DFT results

We ran r2SCAN meta-GGA on an O atom (bonded to 1 In, 2 Ga and 1 Zn; 3.29 Å from the defect) at an O vacancy holding one H (charge -1; as H on metal; the missing O was bonded to 1 In, 1 Ga and 1 Zn; nearest metals Ga at 1.8 Å, Zn at 2.1 Å, In at 2.6 Å, Zn at 2.7 Å and Zn at 3.3 Å) in amorphous InGaZnO4 (remark: not checked against measurements; a learned potential made the glass; it may ionize in a larger cell; metals trap two of the electrons, and in HSE06 such forms are almost never as stable as charge +1; includes a lasting rearrangement of the glass; without the cell's charged background, about 0.2 eV higher per unit of positive charge; with the core hole its sign may differ) and found that its O 1s binding energy shift in the initial-state approximation, relative to the O mean in the pristine film is -0.28 eV and its change in the atom's initial-state O 1s binding energy on introducing the defect is -0.02 eV.
When an O atom (bonded to 1 In, 2 Ga and 1 Zn; 3.48 Å from the defect) at interstitial H (charge -1; as H on metal; nearest metals In at 1.8 Å, Ga at 1.9 Å, Zn at 3.3 Å, In at 3.4 Å and In at 3.4 Å) in amorphous 2:2:1 indium-gallium-zinc oxide is calculated with r2SCAN meta-GGA (remark: not checked against measurements; a learned potential made the glass; usually not the lowest form at this charge; includes a lasting rearrangement of the glass; without the cell's charged background, about 0.2 eV higher per unit of positive charge; with the core hole its sign may differ), the O 1s binding energy shift in the initial-state approximation, relative to the O mean in the pristine film is -0.16 eV and the change in the atom's initial-state O 1s binding energy on introducing the defect is -0.38 eV.
When an O atom (bonded to 2 Ga and 1 Zn; 2.90 Å from the defect) at an O vacancy (charge 0; the missing O was bonded to 2 Ga and 1 Zn; nearest metals Ga at 1.4 Å, Ga at 1.6 Å, Zn at 1.7 Å, Ga at 3.1 Å and Ga at 3.5 Å) in amorphous 1:1:4 indium-gallium-zinc oxide is calculated with r2SCAN meta-GGA (remark: not checked against measurements; a learned potential made the glass; with the core hole its sign may differ), the O 1s binding energy shift in the initial-state approximation, relative to the O mean in the pristine film is -0.04 eV and the change in the atom's initial-state O 1s binding energy on introducing the defect is 0.01 eV.
We ran r2SCAN meta-GGA on an O atom (bonded to 3 Ga; 3.73 Å from the defect) at an O vacancy (charge +2; the missing O was bonded to 3 Ga; nearest metals Ga at 2.0 Å, Ga at 2.1 Å, Ga at 2.7 Å, Ga at 3.0 Å and Ga at 3.0 Å) in non-crystalline Ga2O3 (remark: not checked against measurements; a learned potential made the glass; without the cell's charged background, about 0.2 eV higher per unit of positive charge; with the core hole its sign may differ) and found that its O 1s binding energy shift in the initial-state approximation, relative to the O mean in the pristine film is -0.27 eV and its change in the atom's initial-state O 1s binding energy on introducing the defect is -0.39 eV.
We ran r2SCAN meta-GGA on an O atom (bonded to 1 Ga and 3 Zn; to 1 Ga and 2 Zn without the defect; 2.68 Å from the defect) at an O vacancy (charge +2; the missing O was bonded to 3 Ga; nearest metals Ga at 1.7 Å, Ga at 1.9 Å, Zn at 3.1 Å, Zn at 3.3 Å and Ga at 3.4 Å) in amorphous 1:3:2 indium-gallium-zinc oxide (remark: not checked against measurements; a learned potential made the glass; includes a lasting rearrangement of the glass; without the cell's charged background, about 0.2 eV higher per unit of positive charge; with the core hole its sign may differ) and found that its O 1s binding energy shift in the initial-state approximation, relative to the O mean in the pristine film is 0.42 eV and its change in the atom's initial-state O 1s binding energy on introducing the defect is 1.06 eV.
We ran r2SCAN meta-GGA on an O atom (bonded to 4 Zn; 3.21 Å from the defect) (the lower in shift of 2 such) at an O vacancy (charge 0; the missing O was bonded to 4 Zn; nearest metals Zn at 1.7 Å, Zn at 1.9 Å, Zn at 2.1 Å, Zn at 2.8 Å and Zn at 2.9 Å) in non-crystalline In-Zn oxide of metal composition In:Zn = 1:5 (remark: not checked against measurements; a learned potential made the glass; it may ionize in a larger cell; with the core hole its sign may differ) and found that its O 1s binding energy shift in the initial-state approximation, relative to the O mean in the pristine film is -0.30 eV and its change in the atom's initial-state O 1s binding energy on introducing the defect is -0.04 eV.
We ran r2SCAN meta-GGA on an O atom (bonded to 1 In, 1 Ga and 1 Zn; 2.72 Å from the defect) at an O vacancy holding two H (charge 0; as two H on metals; the missing O was bonded to 1 In, 1 Ga and 2 Zn; nearest metals In at 1.9 Å, Zn at 2.4 Å, Zn at 2.4 Å, Ga at 2.7 Å and Zn at 3.4 Å) in amorphous 1:1:2 indium-gallium-zinc oxide (remark: not checked against measurements; a learned potential made the glass; includes a lasting rearrangement of the glass; with the core hole its sign may differ) and found that its O 1s binding energy shift in the initial-state approximation, relative to the O mean in the pristine film is -0.17 eV and its change in the atom's initial-state O 1s binding energy on introducing the defect is 0.08 eV.
We ran r2SCAN meta-GGA on an O atom (neighbours Ga at 1.83 Å (which has 4 O), Zn at 1.92 Å (4 O), Zn at 1.98 Å (3 O); 2.83 Å from the defect) at interstitial H (charge -1; as H on metal; nearest metals Zn at 1.6 Å, In at 2.0 Å, In at 2.4 Å, Zn at 2.8 Å and Ga at 3.7 Å) in amorphous In-Ga-Zn oxide (In:Ga:Zn = 2:1:1) (remark: not checked against measurements; a learned potential made the glass; usually not the lowest form at this charge; includes a lasting rearrangement of the glass; without the cell's charged background, about 0.2 eV higher per unit of positive charge; with the core hole its sign may differ) and found that its O 1s binding energy shift in the initial-state approximation, relative to the O mean in the pristine film is -0.54 eV and its change in the atom's initial-state O 1s binding energy on introducing the defect is -0.58 eV.
When an O atom (bonded to 2 In and 2 Zn; 2.67 Å from the defect) at an O vacancy (charge +2; the missing O was bonded to 4 In; nearest metals In at 2.2 Å, In at 2.5 Å, In at 2.6 Å, In at 2.6 Å and Zn at 2.9 Å) in amorphous In-Zn oxide (In:Zn = 1:3) is calculated with r2SCAN meta-GGA (remark: not checked against measurements; a learned potential made the glass; without the cell's charged background, about 0.2 eV higher per unit of positive charge; with the core hole its sign may differ), the O 1s binding energy shift in the initial-state approximation, relative to the O mean in the pristine film is 0.63 eV and the change in the atom's initial-state O 1s binding energy on introducing the defect is 0.47 eV.
When an O atom (bonded to 3 In and 1 Zn; 3.53 Å from the defect) at interstitial H (charge +1; as a hydroxyl; nearest metals Zn at 2.6 Å, In at 2.7 Å, Zn at 2.8 Å, In at 2.9 Å and In at 3.2 Å) in amorphous In-Zn oxide (In:Zn = 5:1) is calculated with r2SCAN meta-GGA (remark: not checked against measurements; a learned potential made the glass; without the cell's charged background, about 0.2 eV higher per unit of positive charge; with the core hole its sign may differ), the O 1s binding energy shift in the initial-state approximation, relative to the O mean in the pristine film is -0.16 eV and the change in the atom's initial-state O 1s binding energy on introducing the defect is -0.02 eV.
When an O atom (bonded to 1 In and 3 Zn; 3.67 Å from the defect) at interstitial H (charge -1; as H on metal; nearest metals Zn at 1.7 Å, Zn at 1.8 Å, In at 2.2 Å, Zn at 3.3 Å and Zn at 3.3 Å) in amorphous In-Zn oxide (In:Zn = 1:1) is calculated with r2SCAN meta-GGA (remark: not checked against measurements; a learned potential made the glass; usually not the lowest form at this charge; includes a lasting rearrangement of the glass; without the cell's charged background, about 0.2 eV higher per unit of positive charge; with the core hole its sign may differ), the O 1s binding energy shift in the initial-state approximation, relative to the O mean in the pristine film is 0.66 eV and the change in the atom's initial-state O 1s binding energy on introducing the defect is 0.06 eV.
When an O atom (bonded to 3 In; 3.83 Å from the defect) at interstitial H (charge +1; as a hydroxyl; nearest metals In at 2.6 Å, In at 2.7 Å, In at 2.7 Å, Ga at 2.9 Å and In at 3.0 Å) in amorphous 10:1:1 indium-gallium-zinc oxide is calculated with r2SCAN meta-GGA (remark: not checked against measurements; a learned potential made the glass; without the cell's charged background, about 0.2 eV higher per unit of positive charge; with the core hole its sign may differ), the O 1s binding energy shift in the initial-state approximation, relative to the O mean in the pristine film is 0.11 eV and the change in the atom's initial-state O 1s binding energy on introducing the defect is 0.26 eV.
When an O atom (of a hydroxyl; neighbours Zn at 2.02 Å (which has 5 O), In at 2.29 Å (5 O), In at 2.34 Å (4 O); H at 0.985 Å; 0.99 Å from the defect) at interstitial H (charge -1; as a hydroxyl; nearest metals Zn at 2.4 Å, In at 2.5 Å, In at 2.5 Å, In at 2.6 Å and In at 2.9 Å) in amorphous 2:3:1 indium-gallium-zinc oxide is calculated with r2SCAN meta-GGA (remark: not checked against measurements; a learned potential made the glass; metals trap two of the electrons, and in HSE06 such forms are almost never as stable as charge +1; includes a lasting rearrangement of the glass; without the cell's charged background, about 0.2 eV higher per unit of positive charge; with the core hole its sign may differ), the O 1s binding energy shift in the initial-state approximation, relative to the O mean in the pristine film is -0.04 eV and the change in the atom's initial-state O 1s binding energy on introducing the defect is 0.41 eV.
We ran r2SCAN meta-GGA on an O atom (bonded to 3 In and 1 Ga; 3.34 Å from the defect) at interstitial H (charge +1; as a hydroxyl; nearest metals Ga at 2.5 Å, Ga at 2.6 Å, In at 2.7 Å, In at 3.0 Å and In at 3.0 Å) in non-crystalline In-Ga oxide of metal composition In:Ga = 1:1 (remark: not checked against measurements; a learned potential made the glass; without the cell's charged background, about 0.2 eV higher per unit of positive charge; with the core hole its sign may differ) and found that its O 1s binding energy shift in the initial-state approximation, relative to the O mean in the pristine film is 0.01 eV and its change in the atom's initial-state O 1s binding energy on introducing the defect is 0.01 eV.
We ran r2SCAN meta-GGA on an O atom (bonded to 3 In and 1 Ga; 3.52 Å from the defect) at interstitial H (charge -1; as H on metal; nearest metals In at 1.9 Å, In at 2.2 Å, In at 2.5 Å, In at 2.6 Å and Zn at 3.2 Å) in amorphous 4:1:1 indium-gallium-zinc oxide (remark: not checked against measurements; a learned potential made the glass; usually not the lowest form at this charge; includes a lasting rearrangement of the glass; without the cell's charged background, about 0.2 eV higher per unit of positive charge; with the core hole its sign may differ) and found that its O 1s binding energy shift in the initial-state approximation, relative to the O mean in the pristine film is 0.77 eV and its change in the atom's initial-state O 1s binding energy on introducing the defect is 0.18 eV.
We ran r2SCAN meta-GGA on an O atom (bonded to 3 In; 2.92 Å from the defect) at interstitial H (charge -1; as a hydroxyl; nearest metals In at 2.7 Å, In at 2.7 Å, In at 2.8 Å, In at 3.0 Å and In at 3.1 Å) in non-crystalline In2O3 (remark: not checked against measurements; a learned potential made the glass; it may ionize in a larger cell; metals trap two of the electrons, and in HSE06 such forms are almost never as stable as charge +1; without the cell's charged background, about 0.2 eV higher per unit of positive charge; with the core hole its sign may differ) and found that its O 1s binding energy shift in the initial-state approximation, relative to the O mean in the pristine film is 0.07 eV and its change in the atom's initial-state O 1s binding energy on introducing the defect is -0.06 eV.
We ran r2SCAN meta-GGA on an O atom (bonded to 2 In and 2 Ga; 3.41 Å from the defect) at an O vacancy holding one H (charge +1; as H on metal; the missing O was bonded to 2 In and 1 Ga; nearest metals In at 2.0 Å, In at 2.1 Å, Ga at 2.8 Å, In at 3.1 Å and Ga at 3.2 Å) in non-crystalline In-Ga oxide of metal composition In:Ga = 2:1 (remark: not checked against measurements; a learned potential made the glass; includes a lasting rearrangement of the glass; without the cell's charged background, about 0.2 eV higher per unit of positive charge; with the core hole its sign may differ) and found that its O 1s binding energy shift in the initial-state approximation, relative to the O mean in the pristine film is 0.02 eV and its change in the atom's initial-state O 1s binding energy on introducing the defect is -0.03 eV.
When an O atom (bonded to 2 In and 1 Ga; 3.05 Å from the defect) at an O vacancy holding one H (charge +1; as H on metal; the missing O was bonded to 3 In and 1 Ga; nearest metals Ga at 1.8 Å, In at 2.3 Å, In at 2.4 Å, In at 2.8 Å and In at 3.7 Å) in non-crystalline In-Ga oxide of metal composition In:Ga = 3:1 is calculated with r2SCAN meta-GGA (remark: not checked against measurements; a learned potential made the glass; without the cell's charged background, about 0.2 eV higher per unit of positive charge; with the core hole its sign may differ), the O 1s binding energy shift in the initial-state approximation, relative to the O mean in the pristine film is 0.12 eV and the change in the atom's initial-state O 1s binding energy on introducing the defect is -0.03 eV.
We ran r2SCAN meta-GGA on an O atom (bonded to 2 In and 2 Zn; 3.66 Å from the defect) at interstitial H (charge -1; as H on metal; nearest metals Zn at 1.7 Å, In at 1.9 Å, In at 3.0 Å, In at 3.3 Å and Ga at 3.4 Å) in amorphous In-Ga-Zn oxide (In:Ga:Zn = 3:1:1) (remark: not checked against measurements; a learned potential made the glass; usually not the lowest form at this charge; without the cell's charged background, about 0.2 eV higher per unit of positive charge; with the core hole its sign may differ) and found that its O 1s binding energy shift in the initial-state approximation, relative to the O mean in the pristine film is -0.20 eV and its change in the atom's initial-state O 1s binding energy on introducing the defect is 0.05 eV.
We ran r2SCAN meta-GGA on an O atom (of a hydroxyl; neighbours Zn at 2.04 Å (which has 5 O), Zn at 2.09 Å (4 O), In at 2.15 Å (6 O); H at 1.028 Å; 1.03 Å from the defect) at interstitial H (charge +1; as a hydroxyl; nearest metals Zn at 2.5 Å, Zn at 2.7 Å, In at 2.7 Å, Zn at 2.7 Å and Ga at 2.8 Å) in amorphous 1:3:6 indium-gallium-zinc oxide (remark: not checked against measurements; a learned potential made the glass; includes a lasting rearrangement of the glass; without the cell's charged background, about 0.2 eV higher per unit of positive charge; with the core hole its sign may differ) and found that its O 1s binding energy shift in the initial-state approximation, relative to the O mean in the pristine film is 0.10 eV and its change in the atom's initial-state O 1s binding energy on introducing the defect is 0.47 eV.
When an O atom (bonded to 2 Ga and 1 Zn; 1.93 Å from the defect) at interstitial H (charge -1; as a hydroxyl; nearest metals Zn at 2.5 Å, Ga at 2.6 Å, Zn at 2.6 Å, Zn at 2.6 Å and Zn at 2.6 Å) in amorphous Ga-Zn oxide (Ga:Zn = 1:1) is calculated with r2SCAN meta-GGA (remark: not checked against measurements; a learned potential made the glass; it may ionize in a larger cell; metals trap two of the electrons, and in HSE06 such forms are almost never as stable as charge +1; includes a lasting rearrangement of the glass; without the cell's charged background, about 0.2 eV higher per unit of positive charge; with the core hole its sign may differ), the O 1s binding energy shift in the initial-state approximation, relative to the O mean in the pristine film is 0.30 eV and the change in the atom's initial-state O 1s binding energy on introducing the defect is 0.23 eV.
When an O atom (bonded to 1 In, 1 Ga and 1 Zn; 3.51 Å from the defect) at an O vacancy (charge +2; the missing O was bonded to 4 In; nearest metals In at 2.1 Å, In at 2.4 Å, In at 2.5 Å, In at 2.6 Å and Zn at 3.7 Å) in amorphous 5:1:3 indium-gallium-zinc oxide is calculated with r2SCAN meta-GGA (remark: not checked against measurements; a learned potential made the glass; without the cell's charged background, about 0.2 eV higher per unit of positive charge; with the core hole its sign may differ), the O 1s binding energy shift in the initial-state approximation, relative to the O mean in the pristine film is 0.23 eV and the change in the atom's initial-state O 1s binding energy on introducing the defect is 0.31 eV.
We ran r2SCAN meta-GGA on an O atom (bonded to 2 In and 1 Ga; 1.58 Å from the defect) at interstitial H (charge -1; as a hydroxyl; nearest metals Ga at 2.4 Å, Zn at 2.6 Å, In at 2.8 Å, In at 2.9 Å and Ga at 3.2 Å) in amorphous 1:4:1 indium-gallium-zinc oxide (remark: not checked against measurements; a learned potential made the glass; metals trap two of the electrons, and in HSE06 such forms are almost never as stable as charge +1; without the cell's charged background, about 0.2 eV higher per unit of positive charge; with the core hole its sign may differ) and found that its O 1s binding energy shift in the initial-state approximation, relative to the O mean in the pristine film is -0.25 eV and its change in the atom's initial-state O 1s binding energy on introducing the defect is -0.37 eV.
When an O atom (bonded to 2 Ga and 1 Zn; 3.09 Å from the defect) at an O vacancy holding one H (charge -1; as H on metal; the missing O was bonded to 2 Ga and 1 Zn; nearest metals Zn at 1.6 Å, Ga at 1.8 Å, Zn at 3.0 Å, Ga at 3.2 Å and Zn at 3.3 Å) in non-crystalline Ga-Zn oxide of metal composition Ga:Zn = 1:2 is calculated with r2SCAN meta-GGA (remark: not checked against measurements; a learned potential made the glass; metals trap two of the electrons, and in HSE06 such forms are almost never as stable as charge +1; without the cell's charged background, about 0.2 eV higher per unit of positive charge; with the core hole its sign may differ), the O 1s binding energy shift in the initial-state approximation, relative to the O mean in the pristine film is -0.23 eV and the change in the atom's initial-state O 1s binding energy on introducing the defect is -0.33 eV.